PET-OMat-S (machine-learned potential) gives orthorhombic Ga₂STe₂ [Imm2, no. 44] a volume per atom of 30.2 Å³/atom.
HSE06 predicts that rhombohedral KBiSTe [R3m, no. 160] (ordered R3m structure with 50% unlike-atom pairs) has a ρ of 5.259 g/cm^3, a mean nearest-neighbour (NN) spacing of 2.944 Å, a unit-cell edge length a of 8.888 Å and a c of 22.58 Å.
SevenNet-0 (machine-learned potential) predicts that tetragonal Fe₆GaMg [P4/mmm, no. 123] has a volume per atom of 12.6 Å³/atom.
MACE-MPA-0 (machine-learned potential) predicts that tetragonal NiCo₆Al [P4/mmm, no. 123] has a ΔH_f of -0.10 eV per atom.
PET-OMat-S (machine-learned potential) predicts that tetragonal SrMg₄Ag₅ [P4/mmm, no. 123] has a ΔH_f of -0.22 eV per atom.
MACE-MPA-0 (machine-learned potential) predicts that trigonal In₂Sb₇ [P3̄1m, no. 162] has a wavenumber of the lowest-lying optical phonon at the Brillouin zone centre (negative if imaginary) of -25.37 1/cm.
PET-OMat-S (machine-learned potential) predicts that trigonal Pd₆PtGe₄ [P3m1, no. 156] (remark: without LO-TO splitting) has a highest Γ-point phonon frequency of 232 1/cm.
r²SCAN predicts that cubic Na₃SbTe₄ [I4̄3m, no. 217] (remark: doubtful: the gap is so narrow that the bands may be crossed or inverted) has a calculated min. direct gap of 0.126 eV.
rVV10 gives triclinic C₃₀H₂₀OTe [P1̄, no. 2] (remark: doubtful: a label or description may not fit the structure that was computed) a lattice parameter b of 11.00 Å and a c of 11.90 Å.
BEEF-vdW gives MgZnPt6 [Fm-3m] (-2.4% biaxial strain in the (111) plane) a volume per atom of 15.2 Å³/atom.
r²SCAN predicts that orthorhombic MgLaPtIn₃ [Pmma, no. 51] (-3% isotropic strain within the (001) plane) has a volume per atom of 22.4 Å³/atom.
HSE06 predicts that tetragonal AuCu₂Ag [I4̄m2, no. 119] has a calculated VBM–CBM gap of 0.00 eV.
TM predicts that tetragonal Sc₄TaCd₅ [P4/mmm, no. 123] (remark: doubtful: the cell isn't fully relaxed) has a ΔH_f of -0.10 eV per atom.
r²SCAN predicts that Mn5Ge [R32] (remark: not the ground state) has a net magnetization of 2.99 Bohr magnetons per atom.
HSE06 predicts that monoclinic Pt₂VS₆ [C2/m, no. 12] (at the lattice parameters of Pt₂TaS₆) has a net magnetization of 0.11 Bohr magnetons per atom.
PBEsol gives orthorhombic ScCoAlGa [Cmc2₁, no. 36] a ΔH_f of -0.58 eV per atom.